monoclinic TbCeRb$_2$Se$_4$ (No. 10) was studied in r2SCAN+rVV10, where its net moment without the 4f moments of Tb equals 1 μB per formula unit and its magnetisation without the 4f moments of Tb equals 0.046 T.
rhombohedral TbCe$_3$La$_4$N$_8$ (No. 166) was studied in r²SCAN, where its net moment without the 4f moments of Tb equals 1.62 μB per formula unit, its magnetisation without the 4f moments of Tb equals 0.069 T and its spin polarisation at Fermi level percent without the 4f moments of Tb equals 63.
Rb4Ce3TbS8 (R-3m) was studied in r2SCAN+rVV10, where its net moment without the 4f moments of Tb equals 0.00 μB per formula unit.
Within r²SCAN, rhombohedral Tb$_3$CeNa$_4$S$_8$ (No. 166) is found to have a net moment without the 4f moments of Tb of 1 μB per formula unit and a magnetisation without the 4f moments of Tb of 0.031 T.